Calculated properties

orthorhombic NiGe in Pnma, (010) surface, 6.9 Å film / DFT-PBE (remark: doubtful: it includes the strain energy of another functional's geometry) / surface energy 1.44 J/m2
WMoSTe$_{3}$ in P3m1, no. 156, V$_{S}^{0}$, cell size N$_{atoms}$ = 24 / hybrid DFT (HSE06) (remark: doubtful: the step to a band edge, which was taken from another method's bands, may not hold here) / calculated gap between filled and empty levels 0.000 eV
magnesium zinc oxide Mg$_{2}$ZnO$_{3}$ in P-3m1, no. 164, Ag$_{Zn}$, substitution level 1/4 / DFT-PBEsol / net spin moment of the cell 1 μB / largest spin moment on one atom 0.413 μB
zinc-blende ZnSe / HSE06@PBE / calculated band gap 2.12 eV; vs experiment: band gap = 2.7 eV (zincblende, 298 K)
Ge2TeSe in Pmc21 / rev-vdW-DF2 / volume 26.0 Å³/atom
GeTiO$_{3}$ in R-3, no. 148 / hybrid DFT (HSE06) / calculated band gap 1.94 eV
Si$_{4}$GeC$_{3}$ in P-43m, no. 215, In$_{Si}$, substitution level 1/16 / PET-OMat-S (machine-learned potential) / substitution energy 1.84 eV
Mg-Pt-Al compound Mg$_{3}$Pt$_{2}$Al in Fd-3m, no. 227, V$_{Al}^{0}$, cell size N$_{atoms}$ = 24 / DFT-PBE / density of states within about 0.4 eV of the Fermi level 0.386 states/eV per atom
Rh3Si2 in P-3m1, neutral He interstitial, under -1% of biaxial strain in the (0001) plane, 30-atom cell / DFT-PBEsol / density of states within about 0.4 eV of the Fermi level 0.223 states/eV per atom
Ga$_{2}$AlP$_{2}$As in P3m1, no. 156, C$_{As}$, substitution level 1/4 / PBEsol+D3 (remark: doubtful: it includes the strain energy of another functional's geometry) / substitution energy 2.31 eV
yttrium indium scandium nitride YInSc$_{5}$N$_{7}$ in Cm, no. 8 / PET-MAD-S 1.6+D3(BJ) (machine-learned potential) / shear modulus (Hill average) 142.3 GPa / Young's modulus (Hill average) 340.1 GPa / highest zone-centre vibration of the computed cell 642.5 cm⁻¹ / energy of mixing from Y2Sc5N7 and In2Sc5N7 in the C2/m structure 0.606 meV/atom / Poisson's ratio (Hill average) 0.195 / longitudinal speed of sound in a polycrystal 8.435 km/s
Mg5In in P-62m, (10-10) surface, 9.6 Å film / DFT-PBEsol (remark: doubtful) / density of states within about 0.2 eV of the Fermi level 0.517 states/eV per atom
Nb$_{2}$SSe$_{3}$ in P3m1, no. 156, B$_{i}^{0}$, cell size N$_{atoms}$ = 24 / DFT-PBE (remark: doubtful) / density of states within about 0.4 eV of the Fermi level 0.469 states/eV per atom
zirconium(III) nitride in P6$_{3}$/mmc, no. 194, V$_{N}^{0}$, cell size N$_{atoms}$ = 36 / DFT (r2SCAN) / mean outward shift of the defect site's first shell of neighbours 0.038 Å / largest shift of a host atom 0.083 Å
Bi$_{2}$InSbTe$_{6}$ in Pm, no. 6, nanosheet, thickness 1 layer / PBE+D3(BJ) / mean distance to the nearest neighbour 3.016 Å / height between the outermost atoms 7.463 Å / lattice constant a 4.295 Å / lattice constant b 7.393 Å
Al$_{6}$P$_{5}$Sb in Pmm2, no. 25 / DFT-PBE / volume 22.2 Å³/atom
Mg-Li-Bi compound MgLiBi in F-43m, no. 216, (110) slab, 9.2 Å thin film / PET-OMat-S (machine-learned potential) (remark: doubtful: the cells may differ in a second way, such as a distortion that only some of them made, so their differences needn't come from the stated change) / surface energy 0.01 J/m2
Mo6IrPt in Pm-3, neutral Mo-on-Ir antisite, 32-atom cell, from the pure elements / SevenNet-0 (machine-learned potential) / defect formation energy 0.36 eV
c-elemental silicon (110), 3.8-Å-thick slab passivated with hydrogen / SevenNet-0 (machine-learned potential) / surface energy relative to the bulk and H2 molecules -0.042 J/m²
Cu$_{2}$NI (100) in C2, no. 5, 7.0 Å thin film / DFT-PBEsol (remark: doubtful: the average over energy may be far from the value at the Fermi level itself, and can even change the other way) / density of states within about 0.2 eV of the Fermi level 0.510 states/eV per atom
magnesium zinc oxide Mg$_{3}$ZnO$_{4}$ in P-43m, no. 215 / PET-OMat-S (machine-learned potential) / shear modulus (Hill average) 48.73 GPa / Young's modulus (Hill average) 128.3 GPa / energy of mixing from ZnO and MgO in the F-43m structure -9.307 meV/atom
BiAl3O6 in R3, Sn substituting for Bi, 1 in 4 / PBEsol+D3 (remark: doubtful: it includes the strain energy of another functional's geometry) / substitution energy 0.08 eV
platinum(IV) selenide, In$_{Pt}$ in a sheet, 8.33% In-doped / hybrid DFT (HSE06) / calculated widest gap near the Fermi level 1.602 eV / calculated gap between filled and empty levels 0.203 eV / net spin moment of the cell 1 μB / largest spin moment on one atom 0.041 μB
Sr3P4 in Cc, Si substituting for P (8-fold site), 1 in 16 / MACE-MPA-0+D3(BJ) (machine-learned potential) / substitution energy 0.89 eV
europium sulphide in Fm-3m, no. 225 / DFT-PBE (remark: doubtful) / density of states within about 0.2 eV of the Fermi level 0.707 states/eV per atom / spin polarisation near the Fermi level 81.03 %
plumbous fluoride (001) in P2$_{1}$2$_{1}$2$_{1}$, no. 19, 16.1 Å thin film / PW91 / electron affinity 2.22 eV
tantalum niobium nitride TaNbN$_{2}$ in Pmm2, no. 25, O$_{N}$ (site 2 of 4), substitution level 1/12 / DFT-PBE / density of states within about 0.4 eV of the Fermi level 0.104 states/eV per atom
tantalum palladium selenide Ta$_{2}$PdSe$_{6}$ in C2/m, no. 12 / r²SCAN+D3(BJ) / mean spacing of the layers 6.186 Å
MoIrCuAl6 in Cm, Li substituting for Cu, 1 in 4 / DFT-PBE (remark: doubtful: it includes the strain energy of another functional's geometry) / substitution energy 1.18 eV
wurtzite cadmium(II) selenide / DFT-PBEsol / lattice constant a 4.302 Å / lattice constant c 7.021 Å / density 5.648 g/cm³ / mean distance to the nearest neighbour 2.633 Å / shortest distance between two atoms 2.633 Å; vs experiment: a = 4.3, c = 7.01 Å (wurtzite, 300 K), density = 5.66 g/cm³
beta-gallium monosulfide, nanosheet, thickness 1 layer / DFT (LDA) / ionization energy 6.50 eV; vs experiment: GaS (P63/mmc): ionisation energy = 6.5 eV
hafnium zirconium carbide HfZrC$_{2}$ in P4/nmm, no. 129, Zr$_{Hf}^{0}$, 32-atom simulation cell, with respect to the elemental phases / PET-OMat-S (machine-learned potential) / defect formation energy 0.18 eV